We ran RPBE on one adsorbed Pd atom on an W(100) substrate (remark: the same calculation in r2SCAN+rVV10 missed its lab check on barriers) and found that its surface migration energy by the hopping mechanism, easiest direction is 0.602 eV and its Ed (hopping, second easiest direction) is 0.648 eV.
We ran DFT-PBEsol on a single Co adatom on the Cu(111) surface whose outermost layer is one-quarter Ta (remark: not checked against measurements; the adatom is metastable, as it's lower once it enters or rearranges the surface; it may sink or react before it hops; functionals disagree on its spin; the added element's arrangement is assumed) and found that its surface migration energy by the hopping mechanism, easiest direction is 0.334 eV and its E_exch, barrier for swapping with a top-layer atom is 0.454 eV.